At the DFT (r2SCAN) level, an indium vacancy adjacent to a molybdenum atom occupying an indium lattice site in c-In₂O₃ (on In bonded to 6 O at 2.18 Å on average and In bonded to 6 O at 2.19 Å on average, magnetization 1 μB per cell at charge +1 and 0 μB per cell at charge 0) (remark: one charge is never the lowest (negative U); this method missed its lab check) shows an ε(+1/0) − Ev of 0.39 eV and an Ec − ε(+1/0) of 1.28 eV.
According to r2SCAN+rVV10, the reaction MeOH → OMe* + H* (dissociative adsorption) on bare AlN(10-10) (0.93 nm² cell) (remark: this method missed its lab check on barriers) has a surface reaction barrier from the adsorbed reactant, E_act of 0.08 eV, a transition-state energy relative to the separated reactants of -1.55 eV and a reverse barrier height Eb,rev of 1.57 eV.
At the HSE06 on r2SCAN geometries level, a Ga atom (bonded to 4 O; 3.94 Å from the defect) at an O vacancy (charge 0; the missing O was bonded to 3 Ga; nearest metals Ga at 1.6 Å, Ga at 1.6 Å, Ga at 2.7 Å, Ga at 3.1 Å and Ga at 3.6 Å) in a-Ga₂O₃ (remark: such values missed their lab check; a learned potential made the glass) shows a ⁷¹Ga quadrupolar coupling constant C_Q of -14.7 MHz.
According to ωB97M-V//ωB97X-D3(BJ), the gas-phase dissociative ionization e⁻ + SeMe(OSiMe3) → SeMe⁺ + OSiMe3 + 2 e⁻ (remark: not checked against measurements) has a thermodynamic threshold energy at 0 K of 11.60 eV.